{"formula": "monoclinic Ba8Mn8O23", "sg": "Cm, #8", "xc": "r2SCAN+U", "bulk modulus [GPa]": 100}